Simulation summary

1. As2 P1 Pd6 Sn3 Sr3 in Fmm2: SOGGA (remark: doubtful: it includes the strain energy of another functional's geometry) formation energy -0.76 eV/atom
2. Ga2 Pd1 Pt1 Ti2 in P-6m2: r2SCAN formation energy -0.79 eV/atom
3. B4 Cr1 Mo3 in Cm: OFR2 (remark: doubtful: it includes the strain energy of another functional's geometry) formation energy -0.46 eV/atom
4. Cr3Rh4 in I4/mmm: r2SCAN+rVV10 (remark: doubtful: it includes the strain energy of another functional's geometry) formation energy 0.09 eV/atom
5. Ni2 Sb2 Sr1 in P4/nmm: PBEsol formation energy -0.56 eV/atom
6. Ti4C2AsP in P-6m2: PBEsol formation energy -1.05 eV/atom
7. Mo3 Nb2 in P4/mmm: r2SCAN+SOC (remark: doubtful: it includes the strain energy of another functional's geometry) formation energy -0.12 eV/atom
8. Ag1 Ca2 Cu3 P4 in P-4m2: PBEsol+D3(BJ) formation energy -0.57 eV/atom